Calculated properties

With ωB97X-D3(BJ), we obtain for the gas-phase reaction Ru(C2H5)Cp(CO)2 + Si(O)(OSiH3)2 → Ru(OSi(OSiH3)2(CH2CH3))Cp(CO)2 (second reactant: a molecular model of a silanone, which is an Si=O; surface modeled: silica) a Hirshfeld atomic charge q(Ru) in the product of 0.41 e and a q_Hirshfeld(Si) at the reaction site in the product of 0.47 e.

Calculations on the gas-phase reaction Ru(C6H6) + Si(OH)(NH2)3 → RuH(OSi(NH2)3)(C6H6) (second reactant: a molecular model of a silanol on nitride; surface modeled: silicon nitride) with ωB97X-D3(BJ) (remark: the new group bends back onto the metal, which a surface may not allow) yield a Hirshfeld atomic charge q(Ru) in the product of 0.36 e.